Within r²SCAN, HgTiPt6 in P4/mmm is found to have an E_f of -0.52 eV/atom.
V2Ni3 in Cmcm was studied in GGA-PBEsol, where its total magnetic moment per atom equals 0.24 Bohr magnetons per atom.
ScAu6Zn in P4/mmm was studied in GGA-PBEsol, where its E_f equals -0.33 eV/atom.
Within PET-OMat-S+D3(BJ) (machine-learned potential), Na2LiAg3C6 in R32 is found to have a lowest optical phonon frequency at Γ (imaginary shown as negative) of 29.97 1/cm.